## Ta$_2$O$_5$(010) surface (space group Cmmm, no. 65), thickness t = 19.7 Å
PBEsol results
remark: doubtful: it includes the strain energy of another functional's geometry
surface energy: 0.78 J/m²